formula; case; method; remark; result
amorphous InGaZnO4 with a low mass density of 5.53 g cm⁻³; O atom (neighbours Ga at 1.85 Å (which has 4 O), Zn at 1.94 Å (5 O), In at 2.13 Å (6 O)), quenched sample no. 1, free of defects, convolved with a 1 eV broadening function, energies calibrated on the observed peak of ZnO; r2SCAN with a full core hole; "not checked against measurements; a learned potential made the glass"; "σ_peak (O K-edge absorption, 1st of 2 peaks) 0.89 Mb; O K-edge absorption cross section at the 2nd of 2 peaks 0.86 Mb"
a-In–Ga–Zn–O with cation ratio In:Ga:Zn = 1:1:4; O atom (neighbours Ga at 1.83 Å (which has 4 O), Zn at 1.93 Å (4 O), In at 2.22 Å (6 O)), quenched sample no. 4, free of defects, convolved with a 1 eV broadening function, energies calibrated on the observed peak of ZnO; r2SCAN with a full core hole; "not checked against measurements; a learned potential made the glass"; "σ_peak (O K-edge absorption, 1st of 3 peaks) 0.86 Mb; O K-edge absorption cross section at the 2nd of 3 peaks 0.93 Mb; O K-edge absorption cross section at the 3rd of 3 peaks 0.72 Mb"
a-In–Ga–Zn–O with cation ratio In:Ga:Zn = 1:3:2; O atom (neighbours Ga at 1.95 Å (which has 5 O), Zn at 1.96 Å (4 O), Zn at 2.00 Å (4 O), In at 2.20 Å (5 O)), quenched sample no. 3, free of defects, convolved with a 1 eV broadening function, energies calibrated on the observed peak of ZnO; r2SCAN with half a core hole; "not checked against measurements; a learned potential made the glass"; "σ_peak (O K-edge absorption, 1st of 3 peaks) 1.15 Mb; O K-edge absorption cross section at the 2nd of 3 peaks 1.02 Mb; O K-edge absorption cross section at the 3rd of 3 peaks 0.96 Mb"
a-In–Ga–Zn–O with cation ratio In:Ga:Zn = 1:2:1; O atom (neighbours Ga at 1.80 Å (which has 4 O), Ga at 1.87 Å (4 O), Ga at 1.91 Å (5 O)), quenched sample no. 1, free of defects, convolved with a 1 eV broadening function, energies calibrated on the observed peak of ZnO; LAK with a full core hole on r2SCAN geometries; "not checked against measurements; a learned potential made the glass"; "σ_peak (O K-edge absorption, 1st of 2 peaks) 1.36 Mb; O K-edge absorption cross section at the 2nd of 2 peaks 0.61 Mb"
amorphous In2O3; O atom (neighbours In at 2.08 Å (which has 5 O), In at 2.12 Å (6 O), In at 2.14 Å (6 O)), defect-free, quenched sample 2, 1 eV broadening, energy scale calibrated to ZnO's measured peak; r2SCAN with a full core hole; "not checked against measurements; a learned potential made the glass"; "σ_peak (O K-edge absorption, 1st of 2 peaks) 0.91 Mb; O K-edge absorption cross section at the 2nd of 2 peaks 0.80 Mb"
a-In–Ga–Zn–O with cation ratio In:Ga:Zn = 3:1:1; O atom (neighbours In at 2.06 Å (which has 5 O), In at 2.09 Å (5 O), In at 2.15 Å (5 O)), quenched sample no. 1, free of defects, convolved with a 1 eV broadening function, energies calibrated on the observed peak of ZnO; r2SCAN with a full core hole; "not checked against measurements; a learned potential made the glass"; "σ_peak (O K-edge absorption, 1st of 2 peaks) 1.06 Mb; O K-edge absorption cross section at the 2nd of 2 peaks 0.45 Mb"
a-In–Ga–Zn–O with cation ratio In:Ga:Zn = 4:1:1; O atom (neighbours In at 2.08 Å (which has 5 O), In at 2.16 Å (6 O), In at 2.17 Å (6 O), In at 2.50 Å (6 O)), quenched sample no. 2, free of defects, convolved with a 1 eV broadening function, energies calibrated on the observed peak of ZnO; LAK with a full core hole on r2SCAN geometries; "not checked against measurements; a learned potential made the glass"; "σ_peak (O K-edge absorption, 1st of 2 peaks) 0.94 Mb; O K-edge absorption cross section at the 2nd of 2 peaks 0.71 Mb"